Calculations on NaMn2InTe4 (I-42m) (+1.5% uniaxial strain along [110]) with GGA-PBE yield a largest spin moment on one atom of 4.133 μB, an energy relative to the unstrained cell of 0.545 meV/atom and a uniaxial stress, positive in tension of 0.346 GPa. Calculations on NaMnGe$_3$O$_8$ (P$\bar{1}$, #2) with r²SCAN yield a largest spin moment on one atom of 3.650 μB.